Calculated properties

TiNb<sub>2</sub>Ru<sub>4</sub>Al [R-3m, rhombohedral] by PET-OMat-S (machine-learned potential) (remark: without LO-TO splitting) → top zone-centre optical mode 286 cm^-1